Mg/Zr co-substituted wurtzite GaN with cation-site fractions of 16.7% Mg and 16.7% Zr (fully relaxed Ga32Mg8Zr8N48 supercell, one special quasi-random structure) was studied in r²SCAN+rVV10, where its mean atomic charge of Ga from Bader analysis equals 1.64 e, its mean atomic charge of Mg from Bader analysis equals 1.70 e, its mean atomic charge of Zr from Bader analysis equals 2.29 e and its mean atomic charge of N from Bader analysis equals -1.76 e. Be/Hf co-substituted wurtzite GaN with cation-site fractions of 25% Be and 25% Hf (fully relaxed Ga24Be12Hf12N48 supercell, one special quasi-random structure) was studied in r²SCAN+rVV10, where its mean atomic charge of Ga from Bader analysis equals 1.64 e, its mean atomic charge of Be from Bader analysis equals 1.73 e, its mean atomic charge of Hf from Bader analysis equals 2.35 e and its mean atomic charge of N from Bader analysis equals -1.84 e. Within r²SCAN+rVV10, O-doped rock-salt (Fm3̄m) Ga0.75Sc0.25N with 6.25% O on the anion sublattice and 2.08% charge-compensating vacancies on the cation sublattice (fully relaxed Ga35Sc12N45O3 supercell, one special quasi-random structure) is found to have a mean atomic charge of Ga from Bader analysis of 1.72 e, a mean atomic charge of Sc from Bader analysis of 1.94 e, a mean atomic charge of N from Bader analysis of -1.76 e and a mean atomic charge of O from Bader analysis of -1.39 e. Within r²SCAN+rVV10, layered hexagonal phase of GaN with an yttrium cation fraction of 16.7%, constrained to stay flat (film constrained in plane to the (0001) net of the wurtzite phase, equibiaxial strain -3%, alloy modeled by one Ga40Y8N48 SQS) is found to have a mean atomic charge of Ga from Bader analysis of 1.61 e, a mean atomic charge of Y from Bader analysis of 2.03 e and a mean atomic charge of N from Bader analysis of -1.68 e. rock-salt GaN doped with 37.5 at.% Sc (cation basis) (fully relaxed Ga30Sc18N48 supercell, one special quasi-random structure) was studied in r²SCAN+rVV10, where its mean atomic charge of Ga from Bader analysis equals 1.70 e, its mean atomic charge of Sc from Bader analysis equals 1.92 e and its mean atomic charge of N from Bader analysis equals -1.78 e. t-Hf0.5Zr0.5O2:Ga (P42/nmc) with 6.25% Ga on the cation sublattice and 1.56% charge-compensating V_O on the O sublattice (epitaxially strained to the (111) plane of the polar phase at -2% biaxial strain, in its own lowest-energy orientation, single Hf15Zr15Ga2O63 SQS) was studied in r²SCAN+rVV10 (remark: the tetragonal cell is distorted, and is tetragonal only on average), where its mean atomic charge of Ga from Bader analysis equals 2.01 e, its mean atomic charge of Hf from Bader analysis equals 2.73 e, its mean atomic charge of Zr from Bader analysis equals 2.69 e and its mean atomic charge of O from Bader analysis equals -1.35 e. rock-salt GaN doped with 33.3 at.% Lu (cation basis) (fully relaxed Ga32Lu16N48 supercell, one special quasi-random structure) was studied in r²SCAN+rVV10, where its mean atomic charge of Ga from Bader analysis equals 1.64 e, its mean atomic charge of Lu from Bader analysis equals 1.99 e and its mean atomic charge of N from Bader analysis equals -1.76 e. Within r²SCAN+rVV10, Ca/Si co-substituted wurtzite GaN with cation-site fractions of 16.7% Ca and 16.7% Si (film orientation (0001), +2% biaxial strain, Ga32Ca8Si8N48 simulation cell, one quasi-random structure) is found to have a mean atomic charge of Ga from Bader analysis of 1.64 e, a mean atomic charge of Ca from Bader analysis of 1.46 e, a mean atomic charge of Si from Bader analysis of 3.11 e and a mean atomic charge of N from Bader analysis of -1.85 e.